DFT results

At the PBEsol+D3(BJ) level, an AlGaInAs₃(101̄0) slab in P6₃mc, No. 186 (10.6 Å thick) (remark: doubtful: it includes the strain energy of another functional's geometry) shows a surface energy of 0.80 J/m2.
According to RPBE, a WGeSi(110) slab in I4mm, No. 107 (9.3 Å thick) (remark: doubtful: it includes the strain energy of another functional's geometry) has a surface energy of 1.81 J/m2.
At the LDA level, a ZnCdSb₃I(010) slab in Cc, No. 9 (15.0 Å thick) shows a surface energy of 0.65 J/m2.
According to PBE+D3(BJ), a delafossite InCuO₂(101̄0) slab in R3̄m, No. 166 (4.8 Å thick) (remark: doubtful: it includes the strain energy of another functional's geometry) has a surface energy of 1.55 J/m2.
According to PBE, a Ga₅As₄Sb(010) slab in Imm2, No. 44 (10.2 Å thick) (remark: doubtful: it includes the strain energy of another functional's geometry) has a surface energy of 0.53 J/m2.
According to LDA, a zinc-blende HgSe(110) slab (4.3 Å thick) (remark: doubtful: it includes the strain energy of another functional's geometry) has a surface energy of 0.25 J/m2.
At the PBEsol level, a NbTi₂N₃(001) slab in I4/mmm, No. 139 (12.9 Å thick) (remark: doubtful: it includes the strain energy of another functional's geometry) shows a surface energy of 1.70 J/m2.
According to LDA, an Al₄YN₅(100) slab in C2/m, No. 12 (17.4 Å thick) (remark: doubtful: it includes the strain energy of another functional's geometry) has a surface energy of 2.90 J/m2.
At the PET-MAD-S 1.6 (machine-learned potential) level, a rock-salt CsCl(110) slab (7.3 Å thick) shows a surface energy of 0.24 J/m2.
At the PBE level, a ScYN₂(100) slab in P4/nmm, No. 129 (5.0 Å thick) shows a surface energy of 2.52 J/m2.
According to WC, the (001) surface of MnP in Pnma (11.6 Å film) (remark: doubtful: it includes the strain energy of another functional's geometry) has a surface energy of 2.37 J/m2.
According to CHGNet 0.3.0 (machine-learned potential), a rutile HfO₂(001) slab (9.6 Å thick) has a surface energy of 1.40 J/m2.
Measurements on TiO2 (anatase, I41/amd) find a mean surface energy of 0.7 J/m². According to PBE, an anatase TiO₂(110) slab (5.4 Å thick) has a surface energy of 0.87 J/m2.
At the PBEsol level, the (001) surface of YTaO4 in P21 (15.9 Å film) shows a surface energy of 1.85 J/m2.
According to PET-OMAD-S (machine-learned potential), a SnSe₂(001) slab in Fd3̄m, No. 227 (5.5 Å thick) has a surface energy of 0.30 J/m2.
According to PET-OMAD-S (machine-learned potential), a MoWGe₂Si₂(100) slab in Cmmm, No. 65 (9.3 Å thick) has a surface energy of 1.87 J/m2.